Simulation summary

Ge_Al substitutional at a three-N-backed Al dangling-bond site near a Si3N4/polar-face Al0.25Ga0.75N interface, within Al0.25Ga0.75N at 0.7 Å from interface 1, formed by Si3N4 and the metal-polar (0001) surface of Al0.25Ga0.75N; HSE06 (remark: one site in one model; this method missed its lab check); one third of the trace of the 73Ge hyperfine tensor A, atom with the most spin, charge state +1 -355.0 MHz
monoclinic ZrO2 [P21/c], Nb on Zr's site next to Sr on Zr's site, in its lowest form at each charge; DD-r²SCAN (remark: the pair may not be bound; not checked against measurements); relaxation volume at charge -3, Fermi level at the top of the valence band 17.8 Å^3; V_rel (q = -3, E_F = CBM) 16.9 Å^3
Ru [P63/mmc], F-N pair (F off-centre on a vacant Ru site and interstitial N), 96-site supercell, 3.54 Å apart, sharing no host neighbours, F beside 3 Ru, N beside 6 Ru; PBEsol on rescaled r²SCAN geometries (remark: not checked against measurements; may include binding to the vacancy beside F; the interaction reaches far, so further shells and periodic images may matter); E_b (positive if bound) 0.384 eV
aluminium trifluoride, Al PKA, α-AlF3, CN = 6 (F), 176 atoms, 0 K, knock-on along the Miller–Bravais direction [-0.28 1 -0.72 -0.28], 24° from the closest bond, miss distance 0.8 Å to the F atom 1.6 Å in front; r²SCAN molecular dynamics (remark: not checked against measurements; a lower window of damage may have been missed; from the kinematics of one head-on collision with a free atom); threshold Xe ion energy for any lasting displacement damage 125 eV; E_min of electrons to transfer E_d (any surviving defect) 562 keV
zinc-blende GaP [F-43m], Zn on Ga's site next to Zn on Ga's site, charge -1, spin 1/2, about C2v symmetry; HSE06 (remark: probably depends on the cell's size); total spin-up minus spin-down population of the Ga atoms 0.06 electrons; total spin-up minus spin-down population of the P atoms 0.87 electrons; total spin-up minus spin-down population of the Zn atoms 0.07 electrons
gas-phase Ir(hfac)(CO) + SiH2Cl2 oxidative addition yielding IrH(SiHCl2)(hfac)(CO), hfac: hexafluoroacetylacetonate; r²SCAN-D4//ωB97X-D3(BJ) (remark: the same calculation in ωB97M-V missed its lab check on transition metals' reaction enthalpies); enthalpy of reaction at 298 K -277.9 kJ/mol
amorphous-phase La2Si2O7, reaction Si-O + HF → Si-F + H-O of one molecule with one Si-O bond, a single typical 1.66 Å bond between the attacked Si (bound to 4 O) and the leaving O (bound to 2 Si, bond angle 118°); r²SCAN+rVV10 (remark: this method missed its lab check on reaction energies; a learned potential made the glass; other bonds change too; the search is unsure in glasses with a metal; the attacked bond doesn't fully break); Gibbs energy of reaction Δ_rG (25 °C, all partial pressures 1 bar) 0.99 eV; Gibbs energy of reaction Δ_rG (400 °C, all partial pressures 1 bar) 1.58 eV; Gibbs energy of reaction Δ_rG (900 °C, all partial pressures 1 bar) 2.34 eV
a-SiO2 on a-InGaZnO4 (model 2), O atom (bonded to 1 Ga at 1.93 Å, 1 Zn at 2.07 Å and 2 In at 2.14 to 2.31 Å; 3.2 Å from the defect's centre; 3.2 Å into the amorphous InGaZnO4 from the interface) at an O vacancy with added Cl (charge +1; 6.4 Å into the amorphous InGaZnO4 from the interface) in a stack; HSE06 (remark: one small model of the interface; includes a wider rearrangement of the stack); q_IAO(O) in the ground state -0.91 e
diamond cubic elemental silicon, Pt–O complex (Pt_Si–O_i), ground-state configuration in each charge state; r2SCAN (remark: one charge would lose its carrier to a band); (+/0) thermodynamic transition level above the valence band edge 0.00 eV; pressure dependence of the (+1/0) level above E_V, d(E_T − E_V)/dP -7 meV/GPa; pressure coefficient of E_C − ε(+1/0) -11 meV/GPa
amorphous In-Ga-Zn oxide (In:Ga:Zn = 5:1:6), O vacancy holding one H (charge 0; as H on metal; the missing O was bonded to 2 In and 2 Zn; nearest metals In at 1.7 Å, In at 2.1 Å, Zn at 2.5 Å, Zn at 2.7 Å and Zn at 2.9 Å); HSE06 on r²SCAN geometries (remark: not checked against measurements; a learned potential made the glass; it may ionize in a larger cell; this form is never the stable one in HSE06); standard deviation σ of the entire In, Ga and H hyperfine pattern in ESR 469.9 mT; root-mean-square width of the entire electron spin resonance spectrum arising from indium, gallium and hydrogen hyperfine interactions (neglecting the nucleus that broadens it most) 42.2 mT; spin participation number divided by the number of atoms in the cell (N ≈ 160) 0.035
monoclinic gallium sesquioxide, As-for-Ga substitution (AsGa), at the Ga site with 6 O neighbors (average distance 2.00 Å), spin moment 1 μB in the +1 charge state and 0 μB in the 0 charge state, with the +1 charge state in a metastable structure; r2SCAN (remark: one charge is never the lowest (negative U); the host also self-traps holes; such barriers missed their lab check, and real ones can be far lower); hole capture barrier E_b (classical, CCD, initial charge state q = 0) 0.14 eV; Marcus barrier for valence-band hole capture by the 0 charge state 0.12 eV
interstitial N2 in amorphous In-Ga-O (In:Ga = 1:5), average over sites adjacent to voids; HISS + transition-state theory with r²SCAN prefactors (remark: a learned potential made the glass; not checked against measurements; a lower hop is often missed; one hop doesn't show how mobile it is); log10 of the lowest-energy-barrier N2 hop rate per second at 100 °C (charge 0) -15.8; log10 of the lowest-energy-barrier N2 hop rate per second at 250 °C (charge 0) -7.8; log10 of the lowest-energy-barrier N2 hop rate per second at 400 °C (charge 0) -3.3
orthorhombic (Pca2_1) Hf0.5Zr0.5O2(001) ferroelectric capacitor with Mo(110) electrodes at zero bias, 8-cation-plane ordered alloy film, Mo (bcc) strained to match, abrupt contacts, down-polarized single-domain state, P vs. cubic fluorite, top contact with 1/6 added O per terminal cation; LDA on r²SCAN+rVV10 geometries (remark: not checked against measurements); out-of-plane E-field in the film (negative if depolarizing) 1.1 MV/cm
monolayer MoS2 containing F_S substitutional defects at 2.9 nm⁻², recoil ejection of MoF from the surface, one trajectory at a recoil energy of 14.24 eV, collective outward-normal kick to MoF including bridging ligands, 5 Mo-S and 1 F-Mo surface bonds, Mo 1.53 Å below the highest atom, 1.40 nm² cell, 0 K; r²SCAN molecular dynamics; pull-back force on MoF at 10.66 fs 10.07 eV/Å; pull-back force on MoF at 24.28 fs 6.25 eV/Å; pull-back force on MoF at 40.89 fs 0.93 eV/Å; pull-back force on MoF at 59.12 fs 0.53 eV/Å; pull-back force on MoF at 78.47 fs 1.10 eV/Å; pull-back force on MoF at 94.81 fs 1.38 eV/Å
amorphous HfO2/amorphous Al2O3 heterostructure, O atom (bonded to 3 Al at 1.78 to 2.01 Å and 1 Hf at 2.66 Å; 2.4 Å from the defect's centre; 1.5 Å into the amorphous Al2O3 from the interface) at an O vacancy (charge 0; 0.3 Å into the amorphous Al2O3 from the interface) in a stack; r²SCAN ΔSCF on HSE06 geometries (remark: atoms' shifts narrowly missed their lab check; one small model of the interface); O 1s core-electron binding energy shift (ΔCEBE), zeroed at the interior average of the amorphous Al2O3 film without the defect 0.24 eV
silicon carbodiimide nitride [Aea2], Zn-for-C substitution (ZnC); DD-RSH-CAM; emission FWHM at room temperature for hole capture in charge state -2 0.72 eV
amorphous InGaZnO4 bearing 6.9 OH groups per square nanometer, Mo atom (in F4Mo; bonded to 4 F, and to 2 O of the surface) of the adsorbed product of the step O-H* + O-MoF5* → (O)2MoF4* + HF (earlier: MoF6 binds at O-H and loses F as HF), areal coverage of 0.86 per square nanometer; PBEsol ΔSCF on r²SCAN+rVV10 geometries (remark: its lab check passed, but had no case like this; one small patch, and a learned potential made the glass; the surface is metastable, as it has a lower form; its calibration, in a metal, may not carry over; the product may have lower forms; less sure, as electrons probably drifted into a level that the hole pulls down; functionals disagree widely; less sure for a transition metal in a compound); Mo 3d5/2 binding energy (referenced to the vacuum level of the adsorbate-free surface, calibrated to one measured line) 237.90 eV
amorphous In-Ga oxide (In:Ga = 1:2), Ga atom (bonded to 4 O; 3.87 Å from the defect) at interstitial H (charge -1; as a hydroxyl; nearest metals Ga at 2.3 Å, Ga at 2.4 Å, Ga at 2.6 Å, Ga at 3.0 Å and In at 3.3 Å); LAK on r²SCAN geometries (remark: such values missed their lab check; a learned potential made the glass; metals trap two of the electrons, and in HSE06 such forms are almost never as stable as charge +1); ⁷¹Ga quadrupolar coupling constant C_Q 9.4 MHz
splitting of surface-bound MoF6 into adsorbed MoF5 and one fluorine adatom on the silicon-terminated (110) face of Mo3Si precovered with 7.4 chlorine atoms per square nanometer, surface cell area 1.35 nm²; rev-vdW-DF2 (remark: this method missed its lab check on clean surfaces' barriers; the layer rearranges into a higher form than its reference, and a lower one may exist; any barrier to entering the layer is left out); E_TS − E(gas-phase reactant) -0.65 eV
N vacancy with 2 F atoms added near the interface between Si2N2O and Si(001), 0.2 Å on the silicon side of interface no. 1; r2SCAN (remark: one site in one model; one charge is only metastable; includes a wider rearrangement of the stack; the same calculation in HSE06 missed its lab check); trap energy E_T − E_V for the +1/0 transition, referenced to the Si valence band 0.88 eV; trap energy E_T − E_V for the 0/-1 transition, referenced to the Si valence band 1.17 eV
gaseous TaCl5(SMe2), name: pentachloro(dimethyl sulfide)tantalum; G0W0@ωB97X-D3(BJ)//ωB97X-D3(BJ) (remark: not checked against measurements); BE of occupied level 7 (levels counted from the highest, degeneracies grouped) 13.4 eV; BE of occupied level 8 (levels counted from the highest, degeneracies grouped) 13.9 eV; BE of occupied level 9 (levels counted from the highest, degeneracies grouped) 13.9 eV; BE of occupied level 10 (levels counted from the highest, degeneracies grouped) 14.5 eV; BE of occupied level 11 (levels counted from the highest, degeneracies grouped) 15.3 eV; BE of occupied level 12 (levels counted from the highest, degeneracies grouped) 15.7 eV
HF adsorbed at 1.0 nm⁻² on fluorinated bixbyite Y2O3(111) bearing 3.1 bridge-bonded F per nm², 1.94 nm² surface cell; r²SCAN+rVV10; valence-band maximum (VBM) of the upper half-slab on the absolute vacuum scale -5.89 eV; local LUMO energy in the slab's upper half (vacuum level as zero) -1.54 eV
the aqueous cleavage of the Si-O bond of Si(OSiH3)(OH)2-OSiH3 (a cluster model of SiO2) by OH⁻, 1 further explicit water, etchant at 1 mol/L, associative path; r²SCAN-D4/SMD//B3LYP-D4 (remark: this method missed its lab check; with so few waters the barrier may be far off); overall free-energy barrier ΔG‡ (25 °C, largest climb from the reactants or any earlier minimum) 52.8 kJ/mol; base-10 logarithm of the per-bond Eyring rate in s⁻¹ at 25 °C and an etchant concentration of 1 mol L⁻¹ 3.5
amorphous In-Ga mixed oxide with a molar In-to-Ga ratio of 1:1, O atom (bonded to 1 In and 2 Ga; 3.04 Å from the defect) at an O vacancy (charge 0; the missing O was bonded to 3 Ga; nearest metals Ga at 1.4 Å, Ga at 1.9 Å, Ga at 2.3 Å, In at 3.4 Å and Ga at 3.7 Å); HSE06 on r²SCAN geometries (remark: such values missed their lab check; a learned potential made the glass); ¹⁷O C_Q 5.28 MHz
pristine monoclinic WO3(001), etch step *OH + *OH → *O + H2O(g) (H2O forming from OH and a neighbouring OH; once the site has reacted with 2 HBr), 1.08 nm² surface cell; r²SCAN+rVV10; oxygen-hydrogen distance in the transition-state geometry, for the bond that forms 1.25 angstrom; r(O-H) at the TS, bond broken 1.19 angstrom; r(O-W) at the TS, bond broken 2.01 angstrom; lower bound on the imaginary frequency of the transition state 1137 cm⁻¹
4H-carborundum, Si antisite on the C site complexed with a vanadium-for-Si substitution, 4H polytype, charge +2, spin 1/2, on the hexagonal site of C and the hexagonal site of Si, about Cs symmetry, nucleus: C with 4 Si at 1.89 to 1.95 Å and 1 V at 2.14 Å, 2.14 Å from the atom with the most spin, mean of 2 alike; PBEsol on HSE06 geometries; carbon-13 contact hyperfine coupling -3.93 MHz; axial component b of the carbon-13 hyperfine tensor (A∥ = a + 2b) 3.40 MHz; net spin within the atom's Voronoi cell 0.040 electrons
substitutional As at the Si dangling-bond position (2 Si + 1 O back bonds) near Al2O3/Si(001), 0.6 Å inside the Si from interface 2, where its bottom (001) surface meets Al2O3; HSE06 (remark: one site in one model; this method missed its lab check); one third of the trace of the 75As hyperfine tensor A, atom with the most spin, charge state -1 1.3 MHz
(101)-oriented α-cristobalite SiO2 with a single-silanol surface concentration of 4.9 × 10¹⁴ cm⁻², C atom (in CH3AlClO3; bonded to 2 H, O and Al) of the adsorbed product of the step O-AlMeCl* + O3 → O-AlCl(CH2-OOOH)* (earlier: AlMe2Cl monomer binds at O-H and loses Me as CH4), areal coverage of 0.61 per square nanometer; r²SCAN+rVV10 (remark: the product may have lower forms); shortest C–H bond length 1.09 angstrom; longest C–H bond length 1.10 angstrom; C–O bond length 1.46 angstrom; C–Al bond length 2.00 angstrom; height h above the top non-H atom of the adsorbate-free slab 2.1 angstrom
antipolar Hf0.5Zr0.5O2, orthorhombic, SG 61 (Pbca), on a (011) polar-phase template at -3% epitaxial strain, in its own energetically favored orientation, one Hf16Zr16O64 quasirandom configuration; HSE06 on r²SCAN+rVV10 geometries (remark: not checked against measurements); calculated band gap 5.7 eV
cubic zinc-blende Zn0.67Mg0.33O with 4.17% of the cations substituted by Be, cell and ions relaxed to zero stress, single Zn30Mg16Be2O48 SQS cell; HSE06 on r²SCAN+rVV10 geometries (remark: not checked against measurements); VBM position with the wurtzite VBM as zero, anion-aligned 0.00 eV; conduction band minimum relative to that of the wurtzite phase, anion-aligned -0.11 eV
a 3-atom Sn cluster on bare GaAs(110), unreacted with the surface; rev-vdW-DF2 (remark: the same calculation in r2SCAN+rVV10 missed its lab check; the flat form isn't level); heaped or upright form energy, taken relative to the flat-lying form 0.83 eV
the (10-16)[1-210] symmetric tilt grain boundary in hcp Zr; r2SCAN (remark: r2SCAN puts another bulk phase lower); site-to-nucleus distance of the largest interstitial site 2.28 angstrom